Computed values

r2SCAN on r2SCAN+rVV10 geometries gives a free-standing (100) film of 6 cation layers cut from polar orthorhombic (Pca21) ZrO2 (polar axis c, 2×1 cell, bare) (remark: not checked against measurements) a surface energy γ (mean of both faces) of 1.5 J m⁻², a relative energy with the bulk monoclinic (P21/c) phase set to zero of 452.8 meV per cation, a ΔE_bulk of the parent phase relative to the m-phase (P21/c) of 50.0 meV per cation and a magnitude of the vacuum-level step across the film of 0.00 eV.
r2SCAN on r2SCAN+rVV10 geometries predicts that a freestanding (-111)-oriented monoclinic HfO2 (P21/c) thin film with a thickness of 8 cation layers (with 4 × (O replaced by 2 F) on each face per 44 Å² cell) (remark: not checked against measurements) has a surface energy γ (mean of both faces, relative to the crystal and free HF and H2O at 0 K) of -1.1 J m⁻², a relative energy (references: monoclinic P21/c bulk, free HF and free H2O, 0 K) of -194.8 meV per cation, an energy of the exchange reaction between the bare film and HF, evolving H2O, per O replaced by 2 F (negative if exothermic) of -1.636 eV and a magnitude of the vacuum-level step across the film of 0.00 eV.
LDA on r2SCAN+rVV10 geometries predicts that a freestanding (011)-oriented monoclinic Hf0.5Zr0.5O2 (P21/c) thin film with a thickness of 8 cation layers (Hf and Zr in alternate planes, with 3 × (O replaced by 2 F) on each face per 38 Å² cell) (remark: not checked against measurements) has a surface energy γ (mean of both faces, relative to the crystal and free HF and H2O at 0 K) of -0.8 J m⁻², a relative energy (references: monoclinic P21/c bulk, free HF and free H2O, 0 K) of -238.0 meV per cation, an energy of the exchange reaction between the bare film and HF, evolving H2O, per O replaced by 2 F (negative if exothermic) of -2.009 eV and a magnitude of the vacuum-level step across the film of 0.06 eV.
LDA on r2SCAN+rVV10 geometries gives a free-standing (100) film of 6 cation layers cut from brookite (Pbca) TiO2 (indexed on a 9.2 × 5.4 × 5.1 Å cell, bare) (remark: not checked against measurements) a surface energy γ (mean of both faces) of 1.2 J m⁻² and a magnitude of the vacuum-level step across the film of 0.00 eV.